First-principles data

HSE06 on r²SCAN geometries gives a Zn atom (neighbours O at 1.92, 1.96 and 1.98 Å; H at 1.62 Å; nearest metal Zn at 2.74 Å; 1.62 Å from the defect) at interstitial H (charge -1; as H on metal; nearest metals Zn at 1.6 Å, Zn at 1.7 Å, Ga at 3.7 Å, In at 3.8 Å and Zn at 3.9 Å) in low-density amorphous InGaZnO₄ (4.75 g/cm³) (remark: such values missed their lab check; a learned potential made the glass; usually not the lowest form at this charge; includes a lasting rearrangement of the glass) a ⁶⁷Zn quadrupolar coupling constant C_Q of -14.7 MHz and a η (EFG) of 0.53.

r²SCAN with semicore states predicts that a Zn atom (bonded to 4 O at 1.89 to 2.10 Å) in amorphous In-Ga-Zn oxide (In:Ga:Zn = 1:1:2) (defect-free, quenched sample 6) (remark: such values missed their lab check; a learned potential made the glass) has a ⁶⁷Zn quadrupolar coupling constant C_Q of 27.0 MHz.